compound	theory	shortest C–W bond length between adsorbate and surface [angstrom]	shortest H–W bond length between adsorbate and surface [angstrom]	longest carbon-hydrogen bond length in the adsorbate [angstrom]
CH2 adsorbed on W(110)	rev-vdW-DF2	2.21	1.96	1.18